First-principles data

Compound  Case  Method  Remark  Result
one V atom on free-standing pristine monolayer 1H-WSe2  -  r2SCAN+rVV10  not checked against measurements; the top is a crossing of two electronic states; a trap on the path costs more to leave; assumes that the spin changes freely  penetration barrier through the sheet from the landing site 1.41 eV
2H-molybdenum(IV) selenide  C on the Mo site, μ$_i$ = μ$_i$(pure element) for every species  r2SCAN+rVV10 with HSE06 band edges  not checked against measurements  formation energy (E$_F$ = E$_g$/2) 7.27 eV; most stable charge state with the Fermi level at midgap -1 e